Computed values

aqueous-phase [MoCl(OH)₃(H₂O)₂], octahedral triplet, two unpaired electrons
functional: ωB97M-V/SMD//B3LYP-D4 with 12 explicit outer waters
combined IAO charge of all outer-sphere H2O molecules: 0.07 e

aqueous [Ni(C₄H₅O₆)(H₂O)₄]⁺ ion, octahedral, triplet, ligand bound by 1 alcohol OH and 1 carboxyl O, protonated at alcohol O, carboxyl O and coordinated alcohol O; ligand, in any protonation state: L-tartrate
functional: ωB97M-V/SMD//B3LYP-D4 with 12 explicit outer waters
combined IAO charge of all outer-sphere H2O molecules: 0.38 e

WO₂(C₆H₆O₇)(OH)⁻ (aq), octahedral, singlet, ligand bound by 1 alcohol O and 2 carboxyl O, protonated at carboxyl O ×2; ligand, in any protonation state: citrate
functional: ωB97M-V/SMD//B3LYP-D4 with 12 explicit outer waters
combined IAO charge of all outer-sphere H2O molecules: -0.10 e

triply charged cation [ZrF(H₂O)₇]³⁺ in water, triangular dodecahedron, spin multiplicity 1
functional: ωB97M-V/SMD//B3LYP-D4 with 12 explicit outer waters
combined IAO charge of all outer-sphere H2O molecules: 0.96 e

aqueous [RuF3(H2O)3]⁻, octahedral, singlet
functional: ωB97M-V/SMD//B3LYP-D4 with 12 explicit outer waters
combined IAO charge of all outer-sphere H2O molecules: -0.22 e

[Ni(C₂H₄O₇P₂)(H₂O)₄]2- in aqueous media, octahedral, triplet, ligand bound by 2 phosphoryl O, protonated at alcohol O; ligand, in any protonation state: 1-hydroxyethane-1,1-diphosphonate
functional: ωB97M-V/SMD//B3LYP-D4 with 12 explicit outer waters
combined IAO charge of all outer-sphere H2O molecules: -0.53 e

aqueous [SnF₃(H₂O)₃]⁺ ion, singlet with an octahedral ligand arrangement
functional: ωB97M-V/SMD//B3LYP-D4 with 12 explicit outer waters
combined IAO charge of all outer-sphere H2O molecules: 0.61 e

VO₂(H₂PO₄)(OH)⁻ (aq), tetrahedral, singlet, ligand bound by 1 phosphoryl O, protonated at phosphoryl O ×2; ligand, in any protonation state: phosphate
functional: ωB97M-V/SMD//B3LYP-D4 with 12 explicit outer waters
combined IAO charge of all outer-sphere H2O molecules: -0.11 e

[Al(C₂H₄NO₂)(H₂O)₄]²⁺(aq), octahedral, singlet, ligand bound by 1 O on N and 1 carbonyl O, protonated at amide N; ligand, in any protonation state: acetohydroxamate
functional: ωB97M-V/SMD//B3LYP-D4 with 12 explicit outer waters
combined IAO charge of all outer-sphere H2O molecules: 0.63 e

aqueous [Co(C₂H₄NO₂)(H₂O)₄]⁺ ion, octahedral, quartet, ligand bound by 1 O on N and 1 carbonyl O, protonated at amide N; ligand, in any protonation state: acetohydroxamate
functional: ωB97M-V/SMD//B3LYP-D4 with 12 explicit outer waters
combined IAO charge of all outer-sphere H2O molecules: 0.19 e

TaF₅(OH)⁻ (aq), singlet with an octahedral ligand arrangement
functional: ωB97M-V/SMD//B3LYP-D4 with 12 explicit outer waters
combined IAO charge of all outer-sphere H2O molecules: -0.02 e

[BOF₂(OH)]2- in aqueous media, tetrahedral coordination, spin singlet
functional: ωB97M-V/SMD//B3LYP-D4 with 12 explicit outer waters
combined IAO charge of all outer-sphere H2O molecules: -0.56 e

aqueous [Hf(CH3O3S)(OH)3(H2O)2], octahedral, singlet, ligand bound by 1 sulfuryl O; ligand, in any protonation state: methanesulfonate
functional: ωB97M-V/SMD//B3LYP-D4 with 12 explicit outer waters
combined IAO charge of all outer-sphere H2O molecules: -0.09 e

aqueous-phase [Co(HPO₄)(H₂O)₅], octahedral, quartet, ligand bound by 1 phosphoryl O, protonated at phosphoryl O; ligand, in any protonation state: phosphate
functional: ωB97M-V/SMD//B3LYP-D4 with 12 explicit outer waters
combined IAO charge of all outer-sphere H2O molecules: 0.06 e

aqueous [Au(C2H7NO)(H2O)]⁺, linear, singlet, ligand bound by 1 amine N, protonated at alcohol O; ligand, in any protonation state: ethanolamine
functional: ωB97M-V/SMD//B3LYP-D4 with 12 explicit outer waters
combined IAO charge of all outer-sphere H2O molecules: 0.19 e

aqueous [CoF6]³⁻, octahedral, singlet
functional: ωB97M-V/SMD//B3LYP-D4 with 12 explicit outer waters
remark: a species may have a lower form
combined IAO charge of all outer-sphere H2O molecules: -0.78 e

aqueous [GeCl2(OH)2(H2O)], trigonal bipyramidal, singlet
functional: ωB97M-V/SMD//B3LYP-D4 with 12 explicit outer waters
combined IAO charge of all outer-sphere H2O molecules: 0.18 e

aqueous [SiO2F2]²⁻, tetrahedral, singlet
functional: ωB97M-V/SMD//B3LYP-D4 with 12 explicit outer waters
combined IAO charge of all outer-sphere H2O molecules: -0.62 e

Ni(C₄H₃O₆)(H₂O)₃⁻ (aq), octahedral, triplet, ligand bound by 1 alcohol O and 2 carboxyl O, protonated at alcohol O; ligand, in any protonation state: L-tartrate
functional: ωB97M-V/SMD//B3LYP-D4 with 12 explicit outer waters
combined IAO charge of all outer-sphere H2O molecules: -0.20 e

aqueous [Cu(NH3)5]²⁺, square pyramidal, doublet
functional: ωB97M-V/SMD//B3LYP-D4 with 12 explicit outer waters
combined IAO charge of all outer-sphere H2O molecules: 0.18 e

[MnCl(H₂O)₅]²⁺(aq), octahedral, S = 2
functional: ωB97M-V/SMD//B3LYP-D4 with 12 explicit outer waters
combined IAO charge of all outer-sphere H2O molecules: 0.75 e

aqueous [GaF5(H2O)]²⁻, octahedral, singlet
functional: ωB97M-V/SMD//B3LYP-D4 with 12 explicit outer waters
combined IAO charge of all outer-sphere H2O molecules: -0.37 e

[Fe(NH₃)(H₂O)₅]²⁺(aq), octahedral, S = 2
functional: ωB97M-V/SMD//B3LYP-D4 with 12 explicit outer waters
combined IAO charge of all outer-sphere H2O molecules: 0.51 e

AuCl₂⁻ (aq), linear, spin multiplicity 1
functional: ωB97M-V/SMD//B3LYP-D4 with 12 explicit outer waters
combined IAO charge of all outer-sphere H2O molecules: -0.19 e

[Zr(C₂H₆O₇P₂)(H₂O)₆]²⁺(aq), square antiprismatic, singlet, ligand bound by 2 phosphoryl O, protonated at alcohol O and phosphoryl O ×2; ligand, in any protonation state: 1-hydroxyethane-1,1-diphosphonate
functional: ωB97M-V/SMD//B3LYP-D4 with 12 explicit outer waters
combined IAO charge of all outer-sphere H2O molecules: 0.70 e

aqueous [Ni(C6H5O)(H2O)5]⁺, octahedral, triplet, ligand bound by 1 phenolic O; ligand, in any protonation state: phenolate
functional: ωB97M-V/SMD//B3LYP-D4 with 12 explicit outer waters
combined IAO charge of all outer-sphere H2O molecules: 0.22 e

aqueous-phase [MoO(O₂)₂(H₂O)₂], pentagonal bipyramidal, singlet, ligand bound by 4 O; ligand, in any protonation state: peroxide
functional: ωB97M-V/SMD//B3LYP-D4 with 12 explicit outer waters
combined IAO charge of all outer-sphere H2O molecules: 0.24 e

aqueous [Ce(NH3)(H2O)8]⁴⁺, tricapped trigonal prismatic, singlet
functional: ωB97M-V/SMD//B3LYP-D4 with 12 explicit outer waters
combined IAO charge of all outer-sphere H2O molecules: 1.05 e

aqueous-phase [Cd(HPO₄)(H₂O)₅], octahedral, singlet, ligand bound by 1 phosphoryl O, protonated at phosphoryl O; ligand, in any protonation state: phosphate
functional: ωB97M-V/SMD//B3LYP-D4 with 12 explicit outer waters
combined IAO charge of all outer-sphere H2O molecules: 0.00 e

aqueous-phase [Ag(CN)(H₂O)], linear, singlet, ligand bound by 1 C; ligand, in any protonation state: cyanide
functional: ωB97M-V/SMD//B3LYP-D4 with 12 explicit outer waters
combined IAO charge of all outer-sphere H2O molecules: 0.11 e

aqueous [Pd(C2H3N3)(H2O)3]²⁺, square planar, singlet, ligand bound by 1 ring N, protonated at ring N; ligand, in any protonation state: 1,2,4-triazole
functional: ωB97M-V/SMD//B3LYP-D4 with 12 explicit outer waters
combined IAO charge of all outer-sphere H2O molecules: 0.55 e

aqueous [Ni(C₅HF₆O₂)(H₂O)₄]⁺ ion, octahedral, triplet, ligand bound by 2 carbonyl O; ligand, in any protonation state: hexafluoroacetylacetonate
functional: ωB97M-V/SMD//B3LYP-D4 with 12 explicit outer waters
combined IAO charge of all outer-sphere H2O molecules: 0.35 e